Calculated properties

non-crystalline In-Zn oxide of metal composition In:Zn = 1:5, O atom (bonded to 4 Zn at 1.91 to 1.98 Å), defect-free, quenched sample 3 by LAK on r2SCAN geometries (remark: such values missed their lab check; a learned potential made the glass) -> nuclear quadrupole coupling constant C_Q of ¹⁷O 1.55 MHz
non-crystalline In-Ga oxide of metal composition In:Ga = 1:5, O atom (bonded to 3 Ga; 3.18 Å from the defect) at an O vacancy (charge +2; the missing O was bonded to 3 Ga; nearest metals Ga at 2.1 Å, Ga at 2.4 Å, Ga at 3.0 Å, Ga at 3.1 Å and Ga at 3.6 Å) by HSE06 on r2SCAN geometries (remark: such values missed their lab check; a learned potential made the glass; includes a lasting rearrangement of the glass) -> nuclear quadrupole coupling constant C_Q of ¹⁷O -3.54 MHz
amorphous In-Ga-Zn oxide (In:Ga:Zn = 3:1:1), O atom (bonded to 2 In, 1 Ga and 1 Zn; 3.42 Å from the defect) at an O vacancy with one H 3.9 Å away (charge +1; as H on metal; the missing O was bonded to 1 In and 3 Zn; the metals nearest to the vacant site are Zn at 2.0 Å, Zn at 2.1 Å, Zn at 2.4 Å, In at 2.5 Å and In at 3.0 Å) by LAK on r2SCAN geometries (remark: such values missed their lab check; a learned potential made the glass) -> nuclear quadrupole coupling constant C_Q of ¹⁷O 2.28 MHz
non-crystalline Ga-Zn oxide of metal composition Ga:Zn = 1:5, O atom (bonded to 4 Zn; 2.94 Å from the defect) at an O vacancy (charge 0; the missing O was bonded to 4 Zn; nearest metals Zn at 1.5 Å, Zn at 1.5 Å, Zn at 1.9 Å, Zn at 2.4 Å and Zn at 3.4 Å) by HSE06 on r2SCAN geometries (remark: such values missed their lab check; a learned potential made the glass) -> nuclear quadrupole coupling constant C_Q of ¹⁷O 1.84 MHz
In-Ga-Zn oxide (amorphous, 1:4:1 metal atomic ratio), O atom (bonded to 1 In and 2 Ga; 2.51 Å from the defect) at an O vacancy holding two H (charge +2; as one H on metal and a hydroxyl; the missing O was bonded to 2 Ga and 1 Zn; nearest metals Ga at 1.8 Å, Ga at 1.9 Å, Zn at 2.6 Å, Ga at 2.9 Å and Ga at 3.7 Å) by r²SCAN (remark: such values missed their lab check; a learned potential made the glass) -> nuclear quadrupole coupling constant C_Q of ¹⁷O 5.62 MHz, asymmetry parameter η of the electric field gradient tensor 0.68
amorphous In-Ga-Zn oxide (In:Ga:Zn = 3:2:1), O atom (bonded to 1 In, 1 Ga and 1 Zn; 2.62 Å from the defect) at interstitial H (charge +1; as a hydroxyl; nearest metals In at 2.3 Å, In at 2.5 Å, In at 2.6 Å, Zn at 2.7 Å and In at 2.8 Å) by HSE06 on r2SCAN geometries (remark: such values missed their lab check; a learned potential made the glass) -> nuclear quadrupole coupling constant C_Q of ¹⁷O 5.20 MHz
In-Ga-Zn oxide (amorphous, 10:1:1 metal atomic ratio), O atom (bonded to 3 In and 1 Ga; 3.09 Å from the defect) at an O vacancy (charge 0; the missing O was bonded to 2 In and 1 Ga; nearest metals Ga at 1.5 Å, In at 1.6 Å, In at 2.3 Å, In at 3.2 Å and In at 3.5 Å) by LAK on r2SCAN geometries (remark: such values missed their lab check; a learned potential made the glass) -> nuclear quadrupole coupling constant C_Q of ¹⁷O -3.30 MHz
In-Ga-Zn oxide (amorphous, 1:3:2 metal atomic ratio), O atom (bonded to 3 Ga; 3.50 Å from the defect) at an O vacancy (charge +2; the missing O was bonded to 1 In, 2 Ga and 1 Zn; nearest metals In at 2.1 Å, Zn at 2.3 Å, Ga at 2.4 Å, Ga at 2.4 Å and In at 2.8 Å) by LAK on r2SCAN geometries (remark: such values missed their lab check; a learned potential made the glass) -> nuclear quadrupole coupling constant C_Q of ¹⁷O 4.52 MHz
non-crystalline In-Ga oxide of metal composition In:Ga = 2:1, O atom (bonded to 3 In and 1 Ga; 3.84 Å from the defect) at an O vacancy holding two H (charge +2; as one H on metal and a hydroxyl; the missing O was bonded to 4 In; nearest metals In at 2.1 Å, In at 2.2 Å, In at 2.5 Å, In at 2.6 Å and Ga at 3.6 Å) by HSE06 on r2SCAN geometries (remark: such values missed their lab check; a learned potential made the glass) -> nuclear quadrupole coupling constant C_Q of ¹⁷O 2.48 MHz
amorphous InGaZnO4 of low density (5.24 g/cm³), O atom (bonded to 2 Ga and 1 Zn; 2.86 Å from the defect) at an O vacancy with one H 2.4 Å away (charge -1; as H on metal; the missing O was bonded to 1 Ga and 2 Zn; the metals nearest to the vacant site are Zn at 1.5 Å, Ga at 1.6 Å, Zn at 1.6 Å, Zn at 3.5 Å and Ga at 3.6 Å) by r²SCAN (remark: such values missed their lab check; a learned potential made the glass; metals trap two of the electrons, and in HSE06 such forms are almost never as stable as charge +1) -> nuclear quadrupole coupling constant C_Q of ¹⁷O 4.97 MHz, asymmetry parameter η of the electric field gradient tensor 0.51
non-crystalline In-Zn oxide of metal composition In:Zn = 2:1, O atom (bonded to 3 In and 1 Zn at 1.97 to 2.23 Å), defect-free, quenched sample 3 by LAK on r2SCAN geometries (remark: such values missed their lab check; a learned potential made the glass; the sign means little, as η is near 1) -> nuclear quadrupole coupling constant C_Q of ¹⁷O 2.09 MHz
non-crystalline In-Ga oxide of metal composition In:Ga = 3:1, O atom (bonded to 2 In and 1 Ga at 1.83 to 2.15 Å), defect-free, quenched sample 5 by LAK on r2SCAN geometries (remark: such values missed their lab check; a learned potential made the glass) -> nuclear quadrupole coupling constant C_Q of ¹⁷O 5.03 MHz
non-crystalline In-Zn oxide of metal composition In:Zn = 1:2, O atom (bonded to 2 In and 1 Zn; to 2 In and 2 Zn without the defect; 3.93 Å from the defect) at an O vacancy (charge 0; the missing O was bonded to 2 In and 1 Zn; nearest metals Zn at 1.6 Å, In at 1.7 Å, In at 1.8 Å, In at 3.3 Å and Zn at 3.6 Å) by LAK on r2SCAN geometries (remark: such values missed their lab check; a learned potential made the glass) -> nuclear quadrupole coupling constant C_Q of ¹⁷O 4.00 MHz
In-Ga-Zn oxide (amorphous, 5:1:6 metal atomic ratio), O atom (bonded to 1 In, 1 Ga and 1 Zn; to 1 In, 1 Ga and 2 Zn without the defect; 3.40 Å from the defect) at interstitial H (charge -1; as a hydroxyl; nearest metals Zn at 2.2 Å, Zn at 2.4 Å, In at 2.5 Å, Zn at 2.7 Å and In at 2.7 Å) by LAK on r2SCAN geometries (remark: such values missed their lab check; a learned potential made the glass; it may ionize in a larger cell; metals trap two of the electrons, and in HSE06 such forms are almost never as stable as charge +1) -> nuclear quadrupole coupling constant C_Q of ¹⁷O 4.92 MHz
non-crystalline Ga-Zn oxide of metal composition Ga:Zn = 1:1, O atom (bonded to 2 Ga and 1 Zn; 3.23 Å from the defect) at interstitial H (charge +1; as a hydroxyl; nearest metals Ga at 2.4 Å, Zn at 2.6 Å, Ga at 2.7 Å, Zn at 2.9 Å and Ga at 3.1 Å) by r²SCAN (remark: such values missed their lab check; a learned potential made the glass) -> nuclear quadrupole coupling constant C_Q of ¹⁷O 4.81 MHz, asymmetry parameter η of the electric field gradient tensor 0.28
non-crystalline Ga-Zn oxide of metal composition Ga:Zn = 2:1, O atom (bonded to 2 Ga and 1 Zn; 1.56 Å from the defect) at interstitial H (charge -1; as a hydroxyl; nearest metals Ga at 2.3 Å, Zn at 2.4 Å, Ga at 2.5 Å, Ga at 2.5 Å and Zn at 2.7 Å) by r²SCAN (remark: such values missed their lab check; a learned potential made the glass; metals trap two of the electrons; includes a lasting rearrangement of the glass; the sign means little, as η is near 1) -> nuclear quadrupole coupling constant C_Q of ¹⁷O -3.66 MHz, asymmetry parameter η of the electric field gradient tensor 0.95
amorphous In-Zn oxide (In:Zn = 5:1), O atom (bonded to 4 In; 3.20 Å from the defect) at an O vacancy holding two H (charge +2; as one H on metal and a hydroxyl; the missing O was bonded to 2 In and 1 Zn; nearest metals Zn at 1.9 Å, In at 2.3 Å, In at 2.5 Å, Zn at 2.7 Å and In at 3.4 Å) by r²SCAN (remark: such values missed their lab check; a learned potential made the glass) -> nuclear quadrupole coupling constant C_Q of ¹⁷O 2.36 MHz, asymmetry parameter η of the electric field gradient tensor 0.61
In-Ga-Zn oxide (amorphous, 4:1:1 metal atomic ratio), O atom (bonded to 3 In and 1 Ga; 3.12 Å from the defect) at an O vacancy (charge +2; the missing O was bonded to 3 In; nearest metals In at 2.3 Å, In at 2.5 Å, In at 2.8 Å, In at 3.0 Å and In at 3.1 Å) by HSE06 on r2SCAN geometries (remark: such values missed their lab check; a learned potential made the glass) -> nuclear quadrupole coupling constant C_Q of ¹⁷O -2.25 MHz
In-Ga-Zn oxide (amorphous, 2:1:3 metal atomic ratio), O atom (bonded to 2 In and 2 Ga; 2.37 Å from the defect) at interstitial H (charge -1; as H on metal; nearest metals Zn at 1.7 Å, Ga at 1.8 Å, In at 2.6 Å, Ga at 3.0 Å and Zn at 3.0 Å) by LAK on r2SCAN geometries (remark: such values missed their lab check; a learned potential made the glass; usually not the lowest form at this charge; the sign means little, as η is near 1) -> nuclear quadrupole coupling constant C_Q of ¹⁷O -2.67 MHz
amorphous In-Ga oxide (In:Ga = 1:1), O atom (bonded to 1 In and 2 Ga; 2.72 Å from the defect) at an O vacancy with one H 2.5 Å away (charge -1; as H on metal; the missing O was bonded to 3 In; the metals nearest to the vacant site are In at 1.6 Å, In at 1.9 Å, In at 2.2 Å, Ga at 3.2 Å and In at 3.5 Å) by r²SCAN (remark: such values missed their lab check; a learned potential made the glass; metals trap two of the electrons, and in HSE06 such forms are almost never as stable as charge +1) -> nuclear quadrupole coupling constant C_Q of ¹⁷O 6.51 MHz, asymmetry parameter η of the electric field gradient tensor 0.34
In-Ga-Zn oxide (amorphous, 1:3:6 metal atomic ratio), O atom (bonded to 1 In, 1 Ga and 1 Zn; 2.70 Å from the defect) at interstitial H (charge -1; as H on metal; nearest metals Zn at 1.7 Å, Ga at 1.9 Å, Ga at 2.8 Å, In at 2.8 Å and Zn at 2.9 Å) by r²SCAN (remark: such values missed their lab check; a learned potential made the glass; usually not the lowest form at this charge) -> nuclear quadrupole coupling constant C_Q of ¹⁷O 3.68 MHz, asymmetry parameter η of the electric field gradient tensor 0.70
In-Ga-Zn oxide (amorphous, 2:1:2 metal atomic ratio), O atom (bonded to 2 In and 2 Zn; to 2 In, 1 Ga and 1 Zn without the defect; 3.93 Å from the defect) at an O vacancy with one H 2.1 Å away (charge -1; as H on metal; the missing O was bonded to 3 In and 1 Zn; the metals nearest to the vacant site are Zn at 1.7 Å, In at 1.7 Å, In at 2.1 Å, In at 2.6 Å and Zn at 3.6 Å) by HSE06 on r2SCAN geometries (remark: such values missed their lab check; a learned potential made the glass; it may ionize in a larger cell; metals trap two of the electrons, and in HSE06 such forms are almost never as stable as charge +1) -> nuclear quadrupole coupling constant C_Q of ¹⁷O 3.12 MHz
amorphous In₂O₃, O atom (bonded to 4 In; 2.61 Å from the defect) at an O vacancy with one H 3.3 Å away (charge -1; as H on metal; the missing O was bonded to 3 In; the metals nearest to the vacant site are In at 1.4 Å, In at 1.9 Å, In at 2.3 Å, In at 3.1 Å and In at 3.8 Å) by r²SCAN (remark: such values missed their lab check; a learned potential made the glass; metals trap two of the electrons, and in HSE06 such forms are almost never as stable as charge +1; the sign means little, as η is near 1) -> nuclear quadrupole coupling constant C_Q of ¹⁷O -2.15 MHz, asymmetry parameter η of the electric field gradient tensor 0.98
In-Ga-Zn oxide (amorphous, 1:2:1 metal atomic ratio), O atom (bonded to 2 Ga and 1 Zn; 2.63 Å from the defect) at an O vacancy holding two H (charge 0; as two H on metals; the missing O was bonded to 2 Ga and 1 Zn; nearest metals Ga at 1.7 Å, Zn at 2.6 Å, Ga at 2.6 Å, Ga at 3.1 Å and Ga at 3.1 Å) by HSE06 on r2SCAN geometries (remark: such values missed their lab check; a learned potential made the glass; includes a lasting rearrangement of the glass) -> nuclear quadrupole coupling constant C_Q of ¹⁷O 5.85 MHz